Computed values

## NiCuSbS3 (P212121)
r2SCAN + SOC results
remark: The undoped crystal's own electrons and holes change the coefficient by 10 μV/K or more up to 10¹⁹ per cm³ at 600 K and up to 10²⁰ at 900 K, and the second set's often at heavier doping and lower temperature too. Those values hang on the gap, and on giving electrons and holes the same relaxation time. r2SCAN usually makes a gap too narrow. HSE06 gives these bands a gap of 1.39 eV
ni(300 K): 4.4e+15 cm^-3
ni(600 K): 2.4e+18 cm^-3
ni(900 K): 2.9e+19 cm^-3

## MoMgO4 (I41/amd), hole-type charge carriers
HSE06 + SOC results
absolute Seebeck coefficient S(T = 600 K) at doping level N = 1e+18 cm⁻³: 864 μV K⁻¹
absolute Seebeck coefficient S(T = 600 K) at doping level N = 1e+19 cm⁻³: 665 μV K⁻¹
absolute Seebeck coefficient S(T = 600 K) at doping level N = 1e+20 cm⁻³: 467 μV K⁻¹
absolute Seebeck coefficient S(T = 600 K) at doping level N = 1e+21 cm⁻³: 270 μV K⁻¹

## NiZr5Sb3 (P63/mcm)
r2SCAN meta-GGA results
mean linear thermal expansivity at 100 K: 7.1 ppm/K
mean linear thermal expansivity at 200 K: 9.4 ppm/K
mean linear thermal expansivity at 300 K: 9.9 ppm/K
mean linear thermal expansivity at 400 K: 10.2 ppm/K
mean linear thermal expansivity at 500 K: 10.3 ppm/K
mean linear thermal expansivity at 700 K: 10.5 ppm/K

## Ag3P11 (Cm), holes
HSE06 + SOC results
absolute Seebeck coefficient S(T = 900 K) at doping level N = 1e+18 cm⁻³: 538 μV K⁻¹
absolute Seebeck coefficient S(T = 900 K) at doping level N = 1e+19 cm⁻³: 343 μV K⁻¹
absolute Seebeck coefficient S(T = 900 K) at doping level N = 1e+20 cm⁻³: 168 μV K⁻¹
absolute Seebeck coefficient S(T = 900 K) at doping level N = 1e+21 cm⁻³: 72 μV K⁻¹

## ordered W0.25Mo0.75S2 (P-6m2)
r2SCAN + SOC results
remark: The undoped crystal's own electrons and holes change the coefficient by 10 μV/K or more up to 10¹⁸ per cm³ at 900 K, and the second set's often at heavier doping and lower temperature too. Those values hang on the gap, and on giving electrons and holes the same relaxation time. r2SCAN usually makes a gap too narrow
ni(600 K): 9.3e+15 cm^-3
ni(900 K): 4.2e+17 cm^-3

## pyrite-type MgSe2 (Pa-3), at 300 K
r2SCAN meta-GGA results
cubic force at classical thermal amplitudes (% of harmonic): 20
percent 4-phonon contribution to τ⁻¹ of heat-carrying phonons: 9
wave-like tunneling share of κL in percent: 2

## Pt2PdMgO6 (Cmmm), n-type conduction
r2SCAN + SOC results
remark: The undoped crystal's own electrons and holes change the coefficient by 10 μV/K or more up to 10¹⁹ per cm³ at 900 K, and the second set's often at heavier doping and lower temperature too. Those values, of which some even have their sign reversed, hang on the gap, and on giving electrons and holes the same relaxation time. r2SCAN usually makes a gap too narrow. HSE06 gives these bands a gap of 2.18 eV
absolute Seebeck coefficient S(T = 900 K) at doping level N = 1e+18 cm⁻³: 42 μV K⁻¹
absolute Seebeck coefficient S(T = 900 K) at doping level N = 1e+19 cm⁻³: -540 μV K⁻¹
absolute Seebeck coefficient S(T = 900 K) at doping level N = 1e+20 cm⁻³: -413 μV K⁻¹
absolute Seebeck coefficient S(T = 900 K) at doping level N = 1e+21 cm⁻³: -221 μV K⁻¹

## ordered Hf0.5Zr0.5S2 (C2/m)
r2SCAN+rVV10 results
one-dimensional r.m.s. amplitude of vibration of hafnium atoms at 298 K: 0.096 Å
one-dimensional r.m.s. amplitude of vibration of zirconium atoms at 298 K: 0.103 Å
one-dimensional r.m.s. amplitude of vibration of sulfur atoms at 298 K: 0.091 Å